tetragonal Pt₃Al (No. 140) / r2SCAN / bulk modulus 240 GPa
rhombohedral Fe₂(SeO₄)₃ (iron(III) selenate) (No. 148) / r2SCAN+U / bulk modulus 47 GPa
orthorhombic K₂NaSc₉In₆Se₁₈ (No. 63) / r2SCAN+rVV10 / bulk modulus 47 GPa
monoclinic AgBi₂O₂(PO₄) (No. 4) / r2SCAN+rVV10 / bulk modulus 78 GPa
CaSnO3 (Pnma) / r2SCAN / bulk modulus 166 GPa; vs experimental value: bulk modulus 163 GPa
Y2Te3 (R-3m) / r2SCAN+D4 / bulk modulus 24 GPa
Ca3Co(SeO3)4 (I41/a) / r2SCAN+U / bulk modulus 51 GPa
tetragonal SrMnGe (No. 129) / r2SCAN+rVV10 / bulk modulus 49 GPa